DFT results

A lead dopant on an antimony site (Pb_Sb) in pyrite-type PtSb2 (Pa-3) (6.25% Pb substitution) was studied in rev-vdW-DF2, where its mean density of states in a window of roughly ±0.4 eV centred on E_F equals 0.286 states/eV per atom.
Neutral interstitial nitrogen (N_i) in WC-type TaN (36 atoms/cell) was studied in PBEsol, where its mean density of states in a window of roughly ±0.4 eV centred on E_F equals 0.109 states/eV per atom.
Within PBE, TiVO4 (Cmmm) is found to have a mean density of states in a window of roughly ±0.4 eV centred on E_F of 0.432 states/eV per atom, a spin polarisation near the Fermi level of 92.91 % and a largest single-site spin moment (m_max) of 0.952 μB.
Within PBEsol, an aluminum dopant on a germanium site (Al_Ge) in TiTaSiGe (Pmm2) (25% Al substitution) is found to have a mean density of states in a window of roughly ±0.4 eV centred on E_F of 0.512 states/eV per atom.
Within rev-vdW-DF2, an iron dopant on a platinum site (Fe_Pt) (site 3 of 3) in ordered PtS0.25Se1.75 (Pm) (1/8 substitution) is found to have a mean density of states in a window of roughly ±0.4 eV centred on E_F of 0.368 states/eV per atom.
Within PBEsol, neutral interstitial selenium (Se_i) in rock-salt YSe (Fm-3m) (32 atoms/cell) is found to have a mean density of states in a window of roughly ±0.4 eV centred on E_F of 0.466 states/eV per atom.
Within LDA, Hf3Nb2Ga3 (P63/mcm) is found to have a mean density of states in a window of roughly ±0.4 eV centred on E_F of 0.546 states/eV per atom.
Within r²SCAN, a tungsten dopant on a molybdenum site (W_Mo) (site 2 of 3) in TaMoN2 (P-6) (1/9 substitution) is found to have a mean density of states in a window of roughly ±0.4 eV centred on E_F of 0.495 states/eV per atom.
Neutral magnesium on the lead site (Mg_Pb) in Mg4PbP2As2 (P4/mmm) (36 atoms/cell) was studied in r²SCAN (remark: doubtful), where its mean density of states in a window of roughly ±0.4 eV centred on E_F equals 0.475 states/eV per atom.
Within PBEsol, a neutral B interstitial in simple cubic Ge (Pm-3m) (32-atom cell) is found to have a mean density of states in a window of roughly ±0.4 eV centred on E_F of 0.440 states/eV per atom.
Within r²SCAN+rVV10, a sulfur dopant on a carbon site (S_C) (next to 2 Mo, 1 V and 3 W) in V2W2MoC3N2 (Cm) (16.7% S substitution) is found to have a mean density of states in a window of roughly ±0.4 eV centred on E_F of 0.226 states/eV per atom.
Ti2NbAl5 (Pmm2) (under -3% of biaxial strain in the (100) plane ({100} on the underlying tetragonal axes)) was studied in PBE, where its mean density of states in a window of roughly ±0.4 eV centred on E_F equals 0.544 states/eV per atom.
Within WC, B2 HfRu (Pm-3m) is found to have a mean density of states in a window of roughly ±0.4 eV centred on E_F of 0.281 states/eV per atom.
Within PBE, a neutral B interstitial in Ti3CN2 (P-3m1) (24-atom cell) is found to have a mean density of states in a window of roughly ±0.4 eV centred on E_F of 0.338 states/eV per atom.
Within PBE, Pb substituting for Ag in Ag2Ta2S3Te3 (Amm2) (1 in 6) is found to have a mean density of states in a window of roughly ±0.4 eV centred on E_F of 0.243 states/eV per atom.
Within LDA, an iodine dopant on a tellurium site (I_Te) (site 2 of 2) in ordered ZrS0.5SeTe0.5 (P3m1) (1/8 substitution) is found to have a mean density of states in a window of roughly ±0.4 eV centred on E_F of 0.435 states/eV per atom.
Within r²SCAN, an indium dopant on a platinum site (In_Pt) in PtSeTe (P3m1) (1/9 substitution) is found to have a mean density of states in a window of roughly ±0.4 eV centred on E_F of 0.203 states/eV per atom.
A manganese dopant on an iron site (Mn_Fe) in FeCoB (Fmmm) (1/12 substitution) was studied in PBEsol, where its mean density of states in a window of roughly ±0.4 eV centred on E_F equals 0.880 states/eV per atom, its spin polarisation near the Fermi level equals -23.73 %, its net spin magnetization integrated over the cell equals 31.69 μB and its largest single-site spin moment (m_max) equals 1.788 μB.
Ti5C2N3 (R-3m) was studied in revTPSS, where its mean density of states in a window of roughly ±0.4 eV centred on E_F equals 0.318 states/eV per atom.
A neutral In vacancy (8-fold site) in Ni3In2S2 (R-3m) (28-atom cell) was studied in PBE, where its mean density of states in a window of roughly ±0.4 eV centred on E_F equals 0.500 states/eV per atom.
Nb2ZrC3 (P-3m1) was studied in r²SCAN, where its mean density of states in a window of roughly ±0.4 eV centred on E_F equals 0.295 states/eV per atom.
A neutral Hg vacancy in FePt2Hg (P4/mmm) (32-atom cell) was studied in PBE, where its mean density of states in a window of roughly ±0.4 eV centred on E_F equals 0.653 states/eV per atom, its spin polarisation near the Fermi level equals -46.82 % and its largest single-site spin moment (m_max) equals 3.167 μB.
Within LDA, HgMnO3 (Pm-3m) (remark: doubtful) is found to have a mean density of states in a window of roughly ±0.4 eV centred on E_F of 0.409 states/eV per atom and a spin polarisation near the Fermi level of 67.58 %.
SrZrAs2 (R-3m) was studied in PBE+rVV10L, where its mean density of states in a window of roughly ±0.4 eV centred on E_F equals 0.200 states/eV per atom.